{"formula": "strontium cadmium palladium oxide (Sr₃CdPdO₆)", "sg": "R3̄c, no. 167", "xc": "r2SCAN shifted to the HSE06 gap", "threshold energy for direct absorption of 1 per micrometer [eV]": 3.72, "calculated E_onset − Eg [eV]": 0.19, "threshold energy for direct absorption of 10 per micrometer [eV]": 3.98, "linear absorption coefficient (direct transitions, 589 nm) [per μm]": 0.00, "limiting efficiency of a 0.5-micrometre-thick solar cell based on the direct absorption spectrum [%]": 0.5}
{"formula": "Sr₃B₆O₁₁(OH)₂", "sg": "P1̄, no. 2", "xc": "r2SCAN shifted to the HSE06 gap", "threshold energy for direct absorption of 1 per micrometer [eV]": 7.45, "calculated E_onset − Eg [eV]": 0.52, "threshold energy for direct absorption of 10 per micrometer [eV]": 8.37, "linear absorption coefficient (direct transitions, 589 nm) [per μm]": 0.00, "limiting efficiency of a 0.5-micrometre-thick solar cell based on the direct absorption spectrum [%]": 0.0}
{"formula": "sodium lithium manganese oxide (NaLiMnO₃)", "sg": "C2/m, no. 12", "xc": "r2SCAN+U shifted to the HSE06 gap", "threshold energy for direct absorption of 1 per micrometer [eV]": 3.82, "calculated E_onset − Eg [eV]": 0.17, "threshold energy for direct absorption of 10 per micrometer [eV]": 3.97, "linear absorption coefficient (direct transitions, 589 nm) [per μm]": 0.00, "limiting efficiency of a 0.5-micrometre-thick solar cell based on the direct absorption spectrum [%]": 0.2}
{"formula": "MgZnNiTi₃O₉", "sg": "P3, no. 143", "xc": "r2SCAN+U shifted to the HSE06 gap", "threshold energy for direct absorption of 1 per micrometer [eV]": 4.61, "calculated E_onset − Eg [eV]": 0.09, "threshold energy for direct absorption of 10 per micrometer [eV]": 4.85, "linear absorption coefficient (direct transitions, 589 nm) [per μm]": 0.00, "limiting efficiency of a 0.5-micrometre-thick solar cell based on the direct absorption spectrum [%]": 0.0}
{"formula": "CrSb₃(PO₄)₆", "sg": "R3, no. 146", "xc": "r2SCAN+U shifted to the HSE06 gap", "threshold energy for direct absorption of 1 per micrometer [eV]": 4.80, "calculated E_onset − Eg [eV]": 0.70, "threshold energy for direct absorption of 10 per micrometer [eV]": 6.07, "linear absorption coefficient (direct transitions, 589 nm) [per μm]": 0.00, "limiting efficiency of a 0.5-micrometre-thick solar cell based on the direct absorption spectrum [%]": 0.0}
{"formula": "strontium hafnium zirconium oxide (Sr₄HfZr₃O₁₂)", "sg": "P1̄, no. 2", "xc": "r2SCAN shifted to the HSE06 gap", "threshold energy for direct absorption of 1 per micrometer [eV]": 5.57, "calculated E_onset − Eg [eV]": 0.17, "threshold energy for direct absorption of 10 per micrometer [eV]": 5.89, "linear absorption coefficient (direct transitions, 589 nm) [per μm]": 0.00, "limiting efficiency of a 0.5-micrometre-thick solar cell based on the direct absorption spectrum [%]": 0.0}
{"formula": "C₂₀H₁₈FeO", "sg": "P2₁, no. 4", "xc": "r2SCAN+rVV10 shifted to the HSE06 gap", "threshold energy for direct absorption of 1 per micrometer [eV]": 4.09, "calculated E_onset − Eg [eV]": 0.05, "threshold energy for direct absorption of 10 per micrometer [eV]": 5.91, "linear absorption coefficient (direct transitions, 589 nm) [per μm]": 0.00, "limiting efficiency of a 0.5-micrometre-thick solar cell based on the direct absorption spectrum [%]": 0.0}
{"formula": "Na₂SnSiS₄", "sg": "Pmn2₁, no. 31", "xc": "r2SCAN+rVV10 shifted to the HSE06 gap", "threshold energy for direct absorption of 1 per micrometer [eV]": 3.09, "calculated E_onset − Eg [eV]": 0.23, "threshold energy for direct absorption of 10 per micrometer [eV]": 3.11, "linear absorption coefficient (direct transitions, 589 nm) [per μm]": 0.00, "limiting efficiency of a 0.5-micrometre-thick solar cell based on the direct absorption spectrum [%]": 3.3}
{"formula": "Sr₂BiSbO₆", "sg": "C2/m, no. 12", "xc": "r2SCAN shifted to the HSE06 gap", "threshold energy for direct absorption of 1 per micrometer [eV]": 4.00, "calculated E_onset − Eg [eV]": 0.85, "threshold energy for direct absorption of 10 per micrometer [eV]": 4.06, "linear absorption coefficient (direct transitions, 589 nm) [per μm]": 0.00, "limiting efficiency of a 0.5-micrometre-thick solar cell based on the direct absorption spectrum [%]": 0.0}
{"formula": "C₁₄H₁₄N₄S₂", "sg": "P2₁/c, no. 14", "xc": "r2SCAN+rVV10 shifted to the HSE06 gap", "threshold energy for direct absorption of 1 per micrometer [eV]": 3.25, "calculated E_onset − Eg [eV]": 0.50, "threshold energy for direct absorption of 10 per micrometer [eV]": 3.68, "linear absorption coefficient (direct transitions, 589 nm) [per μm]": 0.00, "limiting efficiency of a 0.5-micrometre-thick solar cell based on the direct absorption spectrum [%]": 2.7}
{"formula": "Hf₂ON₂", "sg": "C2, no. 5", "xc": "r2SCAN shifted to the HSE06 gap", "threshold energy for direct absorption of 1 per micrometer [eV]": 3.59, "calculated E_onset − Eg [eV]": 0.04, "threshold energy for direct absorption of 10 per micrometer [eV]": 3.89, "linear absorption coefficient (direct transitions, 589 nm) [per μm]": 0.00, "limiting efficiency of a 0.5-micrometre-thick solar cell based on the direct absorption spectrum [%]": 0.9}
{"formula": "FeTa₃(PO₄)₆", "sg": "R3, no. 146", "xc": "r2SCAN+U shifted to the HSE06 gap", "threshold energy for direct absorption of 1 per micrometer [eV]": 4.62, "calculated E_onset − Eg [eV]": 0.04, "threshold energy for direct absorption of 10 per micrometer [eV]": 4.87, "linear absorption coefficient (direct transitions, 589 nm) [per μm]": 0.00, "limiting efficiency of a 0.5-micrometre-thick solar cell based on the direct absorption spectrum [%]": 0.0}
{"formula": "rubidium potassium hydride (RbK₅H₆)", "sg": "C2/m, no. 12", "xc": "r2SCAN shifted to the HSE06 gap", "threshold energy for direct absorption of 1 per micrometer [eV]": 4.36, "calculated E_onset − Eg [eV]": 0.00, "threshold energy for direct absorption of 10 per micrometer [eV]": 4.48, "linear absorption coefficient (direct transitions, 589 nm) [per μm]": 0.00, "limiting efficiency of a 0.5-micrometre-thick solar cell based on the direct absorption spectrum [%]": 0.0}
{"formula": "C12H22Co5O14", "sg": "P-1", "xc": "r2SCAN+rVV10 shifted to the HSE06 gap", "threshold energy for direct absorption of 1 per micrometer [eV]": 4.69, "calculated E_onset − Eg [eV]": 0.03, "threshold energy for direct absorption of 10 per micrometer [eV]": 5.00, "linear absorption coefficient (direct transitions, 589 nm) [per μm]": 0.00, "limiting efficiency of a 0.5-micrometre-thick solar cell based on the direct absorption spectrum [%]": 0.0}
{"formula": "BiMoO4Br", "sg": "C2/m", "xc": "r2SCAN shifted to the HSE06 gap + spin-orbit coupling", "threshold energy for direct absorption of 1 per micrometer [eV]": 3.36, "calculated E_onset − Eg [eV]": 0.16, "threshold energy for direct absorption of 10 per micrometer [eV]": 3.83, "linear absorption coefficient (direct transitions, 589 nm) [per μm]": 0.00, "limiting efficiency of a 0.5-micrometre-thick solar cell based on the direct absorption spectrum [%]": 2.0}
{"formula": "CuAlF5", "sg": "Immm", "xc": "r2SCAN shifted to the HSE06 gap", "threshold energy for direct absorption of 1 per micrometer [eV]": 4.88, "calculated E_onset − Eg [eV]": 0.12, "threshold energy for direct absorption of 10 per micrometer [eV]": 6.40, "linear absorption coefficient (direct transitions, 589 nm) [per μm]": 0.00, "limiting efficiency of a 0.5-micrometre-thick solar cell based on the direct absorption spectrum [%]": 0.0}
{"formula": "BaBiO(BO3)", "sg": "C2/m", "xc": "r2SCAN shifted to the HSE06 gap", "threshold energy for direct absorption of 1 per micrometer [eV]": 4.70, "calculated E_onset − Eg [eV]": 0.56, "threshold energy for direct absorption of 10 per micrometer [eV]": 5.06, "linear absorption coefficient (direct transitions, 589 nm) [per μm]": 0.00, "limiting efficiency of a 0.5-micrometre-thick solar cell based on the direct absorption spectrum [%]": 0.0}
{"formula": "Cs3AsO3S", "sg": "P21/m", "xc": "r2SCAN+rVV10 shifted to the HSE06 gap", "threshold energy for direct absorption of 1 per micrometer [eV]": 5.23, "calculated E_onset − Eg [eV]": 0.35, "threshold energy for direct absorption of 10 per micrometer [eV]": 5.82, "linear absorption coefficient (direct transitions, 589 nm) [per μm]": 0.00, "limiting efficiency of a 0.5-micrometre-thick solar cell based on the direct absorption spectrum [%]": 0.0}
{"formula": "zincalstibite (Zn₂AlSb(OH)₁₂)", "xc": "r2SCAN+rVV10 shifted to the HSE06 gap", "threshold energy for direct absorption of 1 per micrometer [eV]": 5.94, "calculated E_onset − Eg [eV]": 1.14, "threshold energy for direct absorption of 10 per micrometer [eV]": 7.39, "linear absorption coefficient (direct transitions, 589 nm) [per μm]": 0.00, "limiting efficiency of a 0.5-micrometre-thick solar cell based on the direct absorption spectrum [%]": 0.0}
{"formula": "Si₂N₃H", "sg": "Cmc2₁, no. 36", "xc": "r2SCAN shifted to the HSE06 gap", "threshold energy for direct absorption of 1 per micrometer [eV]": 7.17, "calculated E_onset − Eg [eV]": 0.59, "threshold energy for direct absorption of 10 per micrometer [eV]": 7.46, "linear absorption coefficient (direct transitions, 589 nm) [per μm]": 0.00, "limiting efficiency of a 0.5-micrometre-thick solar cell based on the direct absorption spectrum [%]": 0.0}
{"formula": "C8H18N3S3V", "sg": "P21", "xc": "r2SCAN+rVV10 shifted to the HSE06 gap", "threshold energy for direct absorption of 1 per micrometer [eV]": 3.45, "calculated E_onset − Eg [eV]": 0.28, "threshold energy for direct absorption of 10 per micrometer [eV]": 3.73, "linear absorption coefficient (direct transitions, 589 nm) [per μm]": 0.00, "limiting efficiency of a 0.5-micrometre-thick solar cell based on the direct absorption spectrum [%]": 1.7}
{"formula": "PbCuTe₂O₇", "sg": "Pbcm, no. 57", "xc": "r2SCAN shifted to the HSE06 gap", "threshold energy for direct absorption of 1 per micrometer [eV]": 3.55, "calculated E_onset − Eg [eV]": 0.06, "threshold energy for direct absorption of 10 per micrometer [eV]": 3.63, "linear absorption coefficient (direct transitions, 589 nm) [per μm]": 0.00, "limiting efficiency of a 0.5-micrometre-thick solar cell based on the direct absorption spectrum [%]": 1.0}
{"formula": "lithium strontium ruthenium oxide (LiSr₃RuO₆)", "sg": "R3̄c, no. 167", "xc": "r2SCAN shifted to the HSE06 gap", "threshold energy for direct absorption of 1 per micrometer [eV]": 2.93, "calculated E_onset − Eg [eV]": 0.00, "threshold energy for direct absorption of 10 per micrometer [eV]": 3.03, "linear absorption coefficient (direct transitions, 589 nm) [per μm]": 0.00, "limiting efficiency of a 0.5-micrometre-thick solar cell based on the direct absorption spectrum [%]": 4.5}
{"formula": "Zn₃(AsO₄)₂", "sg": "P2₁/c, no. 14", "xc": "r2SCAN shifted to the HSE06 gap", "threshold energy for direct absorption of 1 per micrometer [eV]": 4.69, "calculated E_onset − Eg [eV]": 0.53, "threshold energy for direct absorption of 10 per micrometer [eV]": 5.54, "linear absorption coefficient (direct transitions, 589 nm) [per μm]": 0.00, "limiting efficiency of a 0.5-micrometre-thick solar cell based on the direct absorption spectrum [%]": 0.0}
{"formula": "barium yttrium silver oxide (BaYAgO₃)", "sg": "P2₁/m, no. 11", "xc": "r2SCAN shifted to the HSE06 gap", "threshold energy for direct absorption of 1 per micrometer [eV]": 3.77, "calculated E_onset − Eg [eV]": 0.30, "threshold energy for direct absorption of 10 per micrometer [eV]": 4.13, "linear absorption coefficient (direct transitions, 589 nm) [per μm]": 0.00, "limiting efficiency of a 0.5-micrometre-thick solar cell based on the direct absorption spectrum [%]": 0.3}
{"formula": "SrLa2F8", "sg": "Cm", "xc": "r2SCAN shifted to the HSE06 gap", "threshold energy for direct absorption of 1 per micrometer [eV]": 9.09, "calculated E_onset − Eg [eV]": 0.07, "threshold energy for direct absorption of 10 per micrometer [eV]": 9.22, "linear absorption coefficient (direct transitions, 589 nm) [per μm]": 0.00, "limiting efficiency of a 0.5-micrometre-thick solar cell based on the direct absorption spectrum [%]": 0.0}
{"formula": "C₁₆H₁₂O₅S", "sg": "P1̄, no. 2", "xc": "r2SCAN+rVV10 shifted to the HSE06 gap", "threshold energy for direct absorption of 1 per micrometer [eV]": 3.55, "calculated E_onset − Eg [eV]": 0.02, "threshold energy for direct absorption of 10 per micrometer [eV]": 4.15, "linear absorption coefficient (direct transitions, 589 nm) [per μm]": 0.00, "limiting efficiency of a 0.5-micrometre-thick solar cell based on the direct absorption spectrum [%]": 1.0}
{"formula": "Li₂PbSnSeS₃", "sg": "Cm, no. 8", "xc": "r2SCAN shifted to the HSE06 gap", "threshold energy for direct absorption of 1 per micrometer [eV]": 2.94, "calculated E_onset − Eg [eV]": 0.21, "threshold energy for direct absorption of 10 per micrometer [eV]": 3.09, "linear absorption coefficient (direct transitions, 589 nm) [per μm]": 0.00, "limiting efficiency of a 0.5-micrometre-thick solar cell based on the direct absorption spectrum [%]": 4.9}
{"formula": "SrPaBr6", "sg": "C2/c", "xc": "r2SCAN+rVV10 shifted to the HSE06 gap", "threshold energy for direct absorption of 1 per micrometer [eV]": 4.50, "calculated E_onset − Eg [eV]": 1.16, "threshold energy for direct absorption of 10 per micrometer [eV]": 5.84, "linear absorption coefficient (direct transitions, 589 nm) [per μm]": 0.00, "limiting efficiency of a 0.5-micrometre-thick solar cell based on the direct absorption spectrum [%]": 0.3}
{"formula": "potassium manganese bromide (KMnBr₃)", "sg": "Pnma, no. 62", "xc": "r2SCAN+U+rVV10 shifted to the HSE06 gap", "threshold energy for direct absorption of 1 per micrometer [eV]": 4.93, "calculated E_onset − Eg [eV]": 0.64, "threshold energy for direct absorption of 10 per micrometer [eV]": 5.50, "linear absorption coefficient (direct transitions, 589 nm) [per μm]": 0.00, "limiting efficiency of a 0.5-micrometre-thick solar cell based on the direct absorption spectrum [%]": 0.0}
{"formula": "sodium gallium aluminum selenide (Na₂GaAlSe₄)", "sg": "I4̄, no. 82", "xc": "r2SCAN+rVV10 shifted to the HSE06 gap", "threshold energy for direct absorption of 1 per micrometer [eV]": 3.37, "calculated E_onset − Eg [eV]": 0.14, "threshold energy for direct absorption of 10 per micrometer [eV]": 4.20, "linear absorption coefficient (direct transitions, 589 nm) [per μm]": 0.00, "limiting efficiency of a 0.5-micrometre-thick solar cell based on the direct absorption spectrum [%]": 1.8}
{"formula": "Pb₂Br₃Cl", "sg": "C2/m, no. 12", "xc": "r2SCAN+rVV10 shifted to the HSE06 gap", "threshold energy for direct absorption of 1 per micrometer [eV]": 3.94, "calculated E_onset − Eg [eV]": 0.07, "threshold energy for direct absorption of 10 per micrometer [eV]": 4.44, "linear absorption coefficient (direct transitions, 589 nm) [per μm]": 0.00, "limiting efficiency of a 0.5-micrometre-thick solar cell based on the direct absorption spectrum [%]": 0.0}